{"compound": "silver substituted for silicon at the (011) twin boundary in MnP-structured NiSi", "system": "number of solute atoms per unit GB area = 1.51 nm⁻²", "method": "PBEsol + Landauer transport", "remark": "the same calculation in r2SCAN missed its lab check on pure metals' clean boundaries; the solute hardly binds there; the solute's site lies off the boundary plane; may not be converged", "specific resistance added to the clean boundary's [fΩ m²]": 0.51, "specific resistance [fΩ m²]": 2.29, "mean electron reflection probability [%]": 56.6, "Landauer conductance per area [×10¹⁵ S/m²]": 0.2473}
{"compound": "MgO (magnesium monoxide)", "system": "Pt-for-Mg substitution (PtMg), charge -1, spin 1/2, about D4h symmetry, nucleus: Mg with 6 O at 1.89 to 2.14 Å, 4.34 Å from the atom with the most spin, mean of 2 alike", "method": "HSE06 hybrid DFT", "remark": "the isotropic part lacks core polarization", "principal ²⁵Mg hyperfine value (smallest in size) [MHz]": 1.03, "principal ²⁵Mg hyperfine value (middle in size) [MHz]": 1.03, "principal ²⁵Mg hyperfine value (largest in size) [MHz]": 1.06}